Calculated properties

compound	symmetry	case	functional	remark	result
titanium interstitial in amorphous Al2O3	-	charge state 0, averaged over the lowest-energy site in each cell	r2SCAN meta-GGA	a learned potential made the glass; charge or spin leaves the guest in some cells	electrons lost by Ti according to Bader charge analysis 1.46 e; spin moment of the whole cell (N↑ − N↓) 2 μ_B
bare anatase TiO2(101)	-	surface Ti atom (bonded to 5 O, and to O of the adsorbate; 0.7 Å below the adsorbate-free surface's top heavy atom) beside intact adsorbed EtOH, coverage 0.86 per nm²	r2SCAN on r2SCAN+rVV10 geometries	-	initial-state Bader charge of Ti (no core hole) 2.31 e; Bader charge of Ti with the core hole (hole charge included) 2.10 e
orthorhombic Hf0.5Zr0.5O2 thin film between (111)-oriented TiN electrodes	-	Ti atom (bonded to 1 H at 1.79 Å, 3 N at 2.06 to 2.12 Å and 1 O at 2.54 Å; bonded to the added H; in the electrode's outer plane that the polarization points away from) at interstitial H (1.8 Å into the orthorhombic Hf0.5Zr0.5O2 from the electrode's outer plane that the polarization points away from) in a stack	r2SCAN meta-GGA	one small model of the interface; the stack's own moments are left out	ground-state atoms-in-molecules (AIM) charge on Ti 1.47 e
VN	#187	vacancy-mediated titanium diffusion, V-site substitutional–vacancy pair, vacancy also on the V site	r2SCAN meta-GGA	-	QTAIM (Bader) net atomic charge of Ti at the saddle point 1.77 e; μ(Ti) at the transition state 0.01 μ_B; V_rel (saddle point) 2.8 Å^3; shortest Ti–N separation in the transition-state geometry 2.05 Å; shortest Ti–V separation in the transition-state geometry 2.64 Å
bare GaAs(110)	-	Ti atom (bonded to 4 Cl, and to As of the surface) of intact adsorbed TiCl4, coverage 0.74 per nm²	r2SCAN on r2SCAN+rVV10 geometries	-	initial-state Bader charge of Ti (no core hole) 1.83 e
bare wurtzite ZnO(10-10)	-	Ti atom (in C9H21O3Ti; bonded to 3 O, and to 2 O and Zn of the surface) of the adsorbed product of the step Ti(OiPr)4 → Ti(OiPr)3* + OiPr*, coverage 0.75 per nm²	r2SCAN on r2SCAN+rVV10 geometries	the product may have lower forms; less sure, as electrons probably drifted into a level that the hole pulls down	Bader charge of Ti with the core hole (hole charge included) 2.00 e; screening electrons gained by the adsorbate with the core hole (Bader count, which overstates charge transfer) 0.64
metal-insulator-metal stack (amorphous SiO2, TiN(001) electrodes, O excess of 1.7 atoms/nm²)	-	added Ti atom (bonded to 4 O at 1.85 to 2.02 Å and 1 N at 2.05 Å; 2.1 Å into the amorphous SiO2 from the electrode's outer plane) at Ti on Si's site (2.1 Å into the amorphous SiO2 from the electrode's outer plane) in a stack	r2SCAN meta-GGA	one small model of the interface	ground-state atoms-in-molecules (AIM) charge on Ti 2.10 e; electron accumulation on the atom upon its core ionization, counted over bands within approx. 1 eV of the Fermi level 1.25
titanium interstitial in amorphous Ni50Ta50	-	relaxation started from the biggest holes in the network, averaged over sites	r2SCAN meta-GGA	a learned potential made the glass	QTAIM charge of Ti at the equilibrium position 1.14 e; QTAIM atomic volume of Ti at the equilibrium position 10.3 Å^3; magnetic moment of Ti at rest 0 μ_B; d_min(Ti–X) at rest, X = any neighbouring atom 2.41 Å
MgO	-	V(Mg)–Ti(Mg) pair, charge 0, atom: Ti with 6 O at 1.89 to 2.12 Å, part of the defect	r2SCAN meta-GGA	-	ground-state partial charge on titanium from Bader analysis 2.25 e
clean C54 TiSi2(001) surface	-	surface Ti atom (bonded to 8 Si, and to P of the adsorbate; level with the adsorbate-free surface's top heavy atom) beside reacted PCl3 (split into P (on Si and Ti) and 3 × Cl (on Ti)), coverage = 0.64/nm2	r2SCAN on r2SCAN+rVV10 geometries	the thin slab distorts; the surface is metastable, as it has a lower form; other products may be lower	initial-state Bader charge of Ti (no core hole) 1.28 e; Bader charge of Ti with the core hole (hole charge included) 0.88 e
extra Ti atom in organosilicate glass (SiCOH) with one methyl group to each Si	-	charge q = +1, average of all cells	r2SCAN meta-GGA	the glass is a bond-switching model; a saddle is unconfirmed; an electronic state is unsure	Bader charge of Ti at the migration saddle point 1.33 e; net spin moment at the transition state of migration 1.7 μ_B; first-neighbor distance of Ti at the saddle point for migration 1.80 Å; distortion energy of the amorphous matrix at the saddle point for migration 3.51 eV
Ta2C	#164	titanium hopping between interstitial positions	r2SCAN meta-GGA	-	QTAIM (Bader) net atomic charge of Ti at the saddle point 0.25 e; μ(Ti) at the transition state 0 μ_B; V_rel (saddle point) 19.7 Å^3; shortest Ti–Ta separation in the transition-state geometry 2.02 Å; shortest Ti–C separation in the transition-state geometry 2.22 Å
titanium interstitial in amorphous Si3N4	-	charge q = +1, average of all cells	r2SCAN meta-GGA	a learned potential made the glass; the guest binds to a flaw of the glass in some cells	Ti Bader charge, initial configuration of migration 1.76 e; total spin magnetic moment at the initial NEB endpoint 1 μ_B; closest-atom distance from Ti at the starting site for migration 1.95 Å; lattice strain energy of the amorphous network before the migration jump 5.26 eV
bixbyite In2O3	-	V(In)–Ti(In) pair, charge -2, on the In site with 6 O at 2.18 Å and the In site with 6 O at 2.13 to 2.23 Å, atom: Ti with 6 O at 1.82 to 2.23 Å, part of the defect	r2SCAN meta-GGA	-	ground-state partial charge on titanium from Bader analysis 2.28 e